[optB88-vdW] theta-Al2Cu [I4/mcm]: average DOS within approximately ±0.4 eV of the Fermi level = 0.350 states/eV per atom
[r2SCAN+rVV10] Ni₄GeSi₃ [R3, no. 146], point defect Ag_Ni (next to 1 Ge, 6 Ni and 6 Si), 1 of 16 replaced: average DOS within approximately ±0.4 eV of the Fermi level = 0.406 states/eV per atom
[DFT-PBE] rocksalt TiN [Fm-3m, no. 225], point defect In_Ti, 1 of 16 replaced: average DOS within approximately ±0.4 eV of the Fermi level = 0.386 states/eV per atom
[SCAN] SrAl4 [I4/mmm], Zr substituting for Sr, 1 in 5: average DOS within approximately ±0.4 eV of the Fermi level = 0.402 states/eV per atom
[DFT (r2SCAN)] Zr₄Ti₄N₅ [P-4m2, no. 115]: average DOS within approximately ±0.4 eV of the Fermi level = 0.567 states/eV per atom
[DFT (r2SCAN)] YbC₆ [P6₃/mmc, no. 194]: average DOS within approximately ±0.4 eV of the Fermi level = 0.306 states/eV per atom
[DFT-PBE] MoAl₂ [P4/mmm, no. 123], point defect V_Al⁰, +0.75% biaxial strain in the (001) plane, 48-atom supercell: average DOS within approximately ±0.4 eV of the Fermi level = 0.516 states/eV per atom
[DFT-PBE] VMoN₂ [P6₃/mmc, no. 194], point defect v_Mo⁰, 32 atoms per supercell: average DOS within approximately ±0.4 eV of the Fermi level = 0.283 states/eV per atom
[DFT (r2SCAN)] alpha-CTa2 [P-3m1]: average DOS within approximately ±0.4 eV of the Fermi level = 0.238 states/eV per atom
[DFT-PBEsol] TiNbS₄ [Cmmm, no. 65]: average DOS within approximately ±0.4 eV of the Fermi level = 0.449 states/eV per atom
[PW91] HfZrNbN₃ [Imm2, no. 44], point defect Nb_Hf⁰, 30 atoms per supercell: average DOS within approximately ±0.4 eV of the Fermi level = 0.323 states/eV per atom
[DFT-PBEsol] TiCo [Pm-3m, no. 221], point defect W_Ti, 1 of 16 replaced (remark: doubtful): average DOS within approximately ±0.4 eV of the Fermi level = 1.084 states/eV per atom, net μ_spin per cell = 11.33 μB, largest local magnetic moment (spin contribution) = 0.795 μB
[DFT (r2SCAN)] Hf₃ZrN₄ [Pm-3m, no. 221]: average DOS within approximately ±0.4 eV of the Fermi level = 0.297 states/eV per atom, isotropic shear modulus μ (Hill approximation) = 168.5 GPa, VRH-averaged elastic modulus E = 422.3 GPa, mixing energy relative to ZrN and HfN in the Fm-3m structure = 3.368 meV/atom, Poisson's ratio νH in the Hill approximation = 0.253, polycrystalline longitudinal sound velocity = 6.464 km/s
[r2SCAN+D3(BJ)] WMo₂SnTe₈ [Pm, no. 6], point defect As_Te (site 8 of 8), 1 of 16 replaced: average DOS within approximately ±0.4 eV of the Fermi level = 0.425 states/eV per atom
[DFT-PBE] PtCu₂Al₆ [P-3m1, no. 164], point defect Si_Al (next to 1 Cu and 3 Pt), Si doping level: 4.17%: average DOS within approximately ±0.4 eV of the Fermi level = 0.303 states/eV per atom
[DFT (r2SCAN)] FePtNi6 [P4/mmm]: average DOS within approximately ±0.4 eV of the Fermi level = 0.940 states/eV per atom, spin polarisation in the vicinity of the Fermi level = -65.92 %, largest local magnetic moment (spin contribution) = 3.168 μB
[DFT (LDA)] SnGe7 [R3m], Sb substituting for Ge (site 6 of 7), 1 in 28 (remark: doubtful): average DOS within approximately ±0.4 eV of the Fermi level = 0.123 states/eV per atom
[WC] LuN [I4/mmm, no. 139], ε_biaxial = -0.8%, strain plane (001): average DOS within approximately ±0.4 eV of the Fermi level = 0.059 states/eV per atom
[DFT-PBEsol] TaMoTe₄, two-dimensional structure (remark: doubtful): average DOS within approximately ±0.4 eV of the Fermi level = 0.600 states/eV per atom
[DFT-PBE] NiO [Fm-3m, no. 225] (remark: doubtful): average DOS within approximately ±0.4 eV of the Fermi level = 1.000 states/eV per atom
[DFT (LDA)] TaS2, neutral Ta vacancy in a sheet, 36-atom cell: average DOS within approximately ±0.4 eV of the Fermi level = 0.364 states/eV per atom
[DFT (r2SCAN)] CdSnAs2 [R-3m], Zn substituting for Cd, 1 in 7: average DOS within approximately ±0.4 eV of the Fermi level = 0.473 states/eV per atom
[GFN1-xTB (tight binding)] TiSSe [P-6m2, no. 187] (remark: doubtful: it relaxed to a cell whose proportions differ from the given one's by over 8%): average DOS within approximately ±0.4 eV of the Fermi level = 0.884 states/eV per atom
[DFT-PBE] SrAg2Si2 [I4/mmm]: average DOS within approximately ±0.4 eV of the Fermi level = 0.311 states/eV per atom